First-principles data

Task: estimate the LDA result for tetragonal Sc6Co3RuNi2 in I4mm, no. 107 (remark: doubtful: it includes the strain energy of another functional's geometry).
Answer: enthalpy of formation -0.46 eV atom⁻¹

Task: estimate the PBEsol result for tetragonal Na2TiWN4 in I-4, no. 82.
Answer: enthalpy of formation -0.83 eV atom⁻¹

Q: What does LDA give for rhombohedral Lu2RuNi3 in R-3m, no. 166 (remark: doubtful: it includes the strain energy of another functional's geometry)?
A: The enthalpy of formation is -0.44 eV atom⁻¹.

Task: estimate the r²SCAN result for Y2Ru3Ni in R-3m.
Answer: enthalpy of formation -0.36 eV atom⁻¹

Task: estimate the RPA@r2SCAN result for tetragonal NbV2Au3 in P4/mmm, no. 123.
Answer: enthalpy of formation -0.01 eV atom⁻¹

Task: estimate the PBEsol result for trigonal RuCoPbO6 in P312, no. 149.
Answer: enthalpy of formation -1.04 eV atom⁻¹

Task: estimate the HSE06 result for orthorhombic La2ZnCu in Amm2, no. 38.
Answer: enthalpy of formation -0.20 eV atom⁻¹

Task: estimate the LAK result for InAl4N5 in Imm2 (remark: doubtful: it includes the strain energy of another functional's geometry).
Answer: enthalpy of formation -1.26 eV atom⁻¹